DFT results

| Compound | Space group | Method | Volume [Å³ per atom] |
|---|---|---|---|
| HfZrSe2Te2 | P-3m1 | rVV10 | 28.5 |
| MnRuZn4 | P4/mmm | LDA | 12.7 |